First-principles data

formula & space group & method & result \\
\hline
VRu$_{3}$Si$_{2}$ & P4/mmm & DFT-r2SCAN & N_3d(E$_{F}$) of V in states/(eV·V atom) 1.15; N_4d(E$_{F}$) of Ru in states/(eV·Ru atom) 0.21; N_3p(E$_{F}$) of Si in states/(eV·Si atom) 0.071 \\
AgSe & Cmcm & r²SCAN+rVV10 & N_4d(E$_{F}$) of Ag in states/(eV·Ag atom) 0.15; N_4p(E$_{F}$) of Se in states/(eV·Se atom) 0.48 \\
LaMgAg$_{4}$Al$_{2}$ & R$\bar{3}$m & DFT-r2SCAN & N_5d(E$_{F}$) of La in states/(eV·La atom) 1.34; N_4f(E$_{F}$) of La in states/(eV·La atom) 0.085; N_4d(E$_{F}$) of Ag in states/(eV·Ag atom) 0.071; N_3p(E$_{F}$) of Al in states/(eV·Al atom) 0.71 \\
Sc5Ni6Al & Immm & DFT-r2SCAN & N_3d(E$_{F}$) of Sc in states/(eV·Sc atom) 0.49; N_3d(E$_{F}$) of Ni in states/(eV·Ni atom) 0.46; N_3p(E$_{F}$) of Al in states/(eV·Al atom) 0.43 \\
Ba$_{2}$GeSi & P2$_{1}$/m & DFT-r2SCAN & N_5d(E$_{F}$) of Ba in states/(eV·Ba atom) 0.29; N_4s(E$_{F}$) of Ge in states/(eV·Ge atom) 0.018; N_4p(E$_{F}$) of Ge in states/(eV·Ge atom) 0.094; N_3p(E$_{F}$) of Si in states/(eV·Si atom) 0.094 \\
Mg2Fe3As & R-3m & DFT-r2SCAN & N_3d(E$_{F}$) of Fe in states/(eV·Fe atom) 1.02; N_4s(E$_{F}$) of As in states/(eV·As atom) 0.054; N_4p(E$_{F}$) of As in states/(eV·As atom) 0.18 \\
B2 CoAl & Pm$\bar{3}$m & DFT-r2SCAN & N_3d(E$_{F}$) of Co in states/(eV·Co atom) 0.24; N_3p(E$_{F}$) of Al in states/(eV·Al atom) 0.080 \\
ZrTi$_{2}$Te & Cmcm & DFT-r2SCAN & N_4d(E$_{F}$) of Zr in states/(eV·Zr atom) 0.52; N_3d(E$_{F}$) of Ti in states/(eV·Ti atom) 1.02; N_5s(E$_{F}$) of Te in states/(eV·Te atom) 0.009; N_5p(E$_{F}$) of Te in states/(eV·Te atom) 0.028 \\